Simulation summary

Compound & Theory & Remark & Result \\
\hline
Co monomer on Al(111) with a quarter of the first-layer atoms replaced by Ti & PBEsol & not checked against measurements; the adatom is metastable, as it's lower once it enters or rearranges the surface; functionals disagree on its spin; the added element's arrangement is assumed & adatom migration barrier for hopping in the most favourable direction 0.660 eV \\
single Ag adatom supported on a MoSe$_2$ monolayer sheet & HSE06//r2SCAN+rVV10 & the same calculation in r2SCAN+rVV10 missed its lab check on barriers & adatom migration barrier for hopping in the most favourable direction 0.055 eV \\
single sulfur atom on the (100) face of molybdenum & RPBE & the same calculation in r2SCAN+rVV10 missed its lab check on barriers & adatom migration barrier for hopping in the most favourable direction 0.830 eV \\
Co monomer on Cu(100) with a quarter of the first-layer atoms replaced by Cr & PBEsol & not checked against measurements; a lower route may have been missed; the added element's arrangement is assumed & adatom migration barrier for hopping in the most favourable direction 0.708 eV \\
a single Ru adatom on Ru(0001) with a quarter monolayer of I & RPBE & not checked against measurements; functionals disagree on its spin; the added element's arrangement is assumed & adatom migration barrier for hopping in the most favourable direction 0.437 eV \\
isolated Mo adatom on Pt(111) under 1.5% biaxial compressive strain & PBEsol & not checked against measurements & adatom migration barrier for hopping in the most favourable direction 0.288 eV \\
single F adatom on the bare W termination of WC(0001) & r2SCAN+rVV10 & this method missed its lab check on barriers & adatom migration barrier for hopping in the most favourable direction 0.631 eV \\
single gold atom on the (0001) face of magnesium & RPBE & the same calculation in r2SCAN+rVV10 missed its lab check on barriers & adatom migration barrier for hopping in the most favourable direction 0.049 eV; activation energy for adatom exchange with a surface atom 0.555 eV \\
single bismuth atom on the (100) face of palladium & PBEsol & the same calculation in r2SCAN+rVV10 missed its lab check on barriers & adatom migration barrier for hopping in the most favourable direction 1.035 eV; activation energy for adatom exchange with a surface atom 1.204 eV \\
single hafnium atom on the (110) face of tungsten & PBEsol & the same calculation in r2SCAN+rVV10 missed its lab check on barriers & adatom migration barrier for hopping in the most favourable direction 0.529 eV \\
single iron atom on the (0001) face of rhenium & PBEsol & the same calculation in r2SCAN+rVV10 missed its lab check on barriers & adatom migration barrier for hopping in the most favourable direction 0.259 eV \\
P adatom on single-layer 1T-HfS$_2$ & PBEsol & the same calculation in r2SCAN+rVV10 missed its lab check on barriers & adatom migration barrier for hopping in the most favourable direction 0.161 eV \\
a single Ge adatom on monolayer 1T-PtSe2 & HSE06//r2SCAN+rVV10 & the same calculation in r2SCAN+rVV10 missed its lab check on barriers & adatom migration barrier for hopping in the most favourable direction 0.875 eV \\
lone Ag adatom on F/Si(111) with every first-layer Si atom bearing one F & rev-vdW-DF2 & the same calculation in r2SCAN+rVV10 missed its lab check on barriers; an idealized termination & adatom migration barrier for hopping in the most favourable direction 0.102 eV \\
a single Al adatom on bare monoclinic HfO2(-111) & rev-vdW-DF2 & the same calculation in r2SCAN+rVV10 missed its lab check on barriers & adatom migration barrier for hopping in the most favourable direction 0.794 eV; adatom migration barrier for hopping in the second most favourable direction 0.986 eV \\
a single W adatom on Rh(111) under 1.5% of biaxial compression & PBEsol & not checked against measurements & adatom migration barrier for hopping in the most favourable direction 0.442 eV \\
a single Al adatom on Nb(100) & RPBE & the same calculation in r2SCAN+rVV10 missed its lab check on barriers & adatom migration barrier for hopping in the most favourable direction 1.125 eV; activation energy for adatom exchange with a surface atom 1.272 eV \\
a single Na adatom on bare TiN(100) & r2SCAN+rVV10 & this method missed its lab check on barriers; the program warned about an electronic state & adatom migration barrier for hopping in the most favourable direction 0.134 eV \\
single germanium atom on the (0001) face of titanium & RPBE & the same calculation in r2SCAN+rVV10 missed its lab check on barriers & adatom migration barrier for hopping in the most favourable direction 0.138 eV \\
isolated Mn adatom on Au(111) under 3% biaxial compressive strain & PBEsol & not checked against measurements; the adatom is metastable, as it's lower once it enters or rearranges the surface & adatom migration barrier for hopping in the most favourable direction 0.064 eV \\
one adsorbed N atom on the bare (100) surface of TaC & RPBE & the same calculation in r2SCAN+rVV10 missed its lab check on barriers & adatom migration barrier for hopping in the most favourable direction 1.418 eV \\
a single Au adatom on monolayer MoS2 under 3% of biaxial tension & rev-vdW-DF2 & the same calculation in r2SCAN+rVV10 missed its lab check on barriers & adatom migration barrier for hopping in the most favourable direction 0.041 eV \\
one adsorbed Zr atom on the bare (110) surface of InP & rev-vdW-DF2 & the same calculation in r2SCAN+rVV10 missed its lab check on barriers; the adatom is metastable, as it's lower once it enters or rearranges the surface; it may sink or react before it hops; it lies within the top layers, so is no ordinary adatom & adatom migration barrier for hopping in the most favourable direction 1.431 eV \\
a single N adatom on Ir(110) & PBEsol & the same calculation in r2SCAN+rVV10 missed its lab check on barriers & adatom migration barrier for hopping in the most favourable direction 1.198 eV; adatom migration barrier for hopping in the second most favourable direction 1.215 eV \\
a single Si adatom on monolayer 1T-PtS2 & PBEsol & the same calculation in r2SCAN+rVV10 missed its lab check on barriers & adatom migration barrier for hopping in the most favourable direction 0.282 eV \\
a single Co adatom on Ni(111) under 1.5% of biaxial tension & r2SCAN+rVV10 & not checked against measurements & adatom migration barrier for hopping in the most favourable direction 0.074 eV \\
single adsorbed Co atom on Co(0001) with Cl coadsorbed at 0.25 ML & r2SCAN+rVV10 & not checked against measurements; the adatom is metastable, as it's lower once it enters or rearranges the surface; it may sink or react before it hops; the added element's arrangement is assumed & adatom migration barrier for hopping in the most favourable direction 0.219 eV \\
Re adatom on single-layer 1T-SnS$_2$ & r2SCAN+rVV10 & this method missed its lab check on barriers; a lower site may have been missed; the adatom is metastable, as it's lower once it enters or rearranges the surface; it may sink or react before it hops; may depend on the cell and k-mesh & adatom migration barrier for hopping in the most favourable direction 2.324 eV \\
single indium atom on the (0001) face of osmium & PBEsol & the same calculation in r2SCAN+rVV10 missed its lab check on barriers & adatom migration barrier for hopping in the most favourable direction 0.091 eV \\
a single Ag adatom on bare monoclinic ZrO2(-111) & HSE06//r2SCAN+rVV10 & the same calculation in r2SCAN+rVV10 missed its lab check on barriers & adatom migration barrier for hopping in the most favourable direction 0.187 eV \\
one adsorbed As atom on the bare (110) surface of GaAs & rev-vdW-DF2 & the same calculation in r2SCAN+rVV10 missed its lab check on barriers; a lower route may have been missed & adatom migration barrier for hopping in the most favourable direction 0.931 eV; adatom migration barrier for hopping in the second most favourable direction 1.097 eV \\
single Na atom on bare low-quartz SiO$_2$(0001) whose surface is closed by siloxane bridges & PBEsol & the same calculation in r2SCAN+rVV10 missed its lab check on barriers; the search for paths was incomplete; a saddle lies slightly off the traced path & adatom migration barrier for hopping in the most favourable direction 0.154 eV; adatom migration barrier for hopping in the second most favourable direction 0.154 eV \\